Calculations on an O vacancy near the interface of amorphous HfO2 on amorphous InGa3Zn2O8 (0.7 Å into the amorphous InGa3Zn2O8 from interface 2) with TASK (remark: one site in one model; one charge is only metastable; the glass itself may hold the carrier; a lower structure may be missing; the same calculation in HSE06 missed its lab check) yield an E_t − E_v (+2/+1), a-InGa3Zn2O8 of 3.66 eV and an E_t − E_v (+2/0), a-InGa3Zn2O8 of 2.87 eV.
Calculations on near-interface oxygen vacancy in a-Al2O3/a-InGa3Zn2O8 (5.2 Å into the amorphous Al2O3 from interface 1) with r2SCAN meta-GGA (remark: one site in one model; one charge is only metastable; a lower structure may be missing; the same calculation in HSE06 missed its lab check) yield an E_t − E_v (+2/+1), a-InGa3Zn2O8 of 2.71 eV and an E_t − E_v (+2/0), a-InGa3Zn2O8 of 2.76 eV.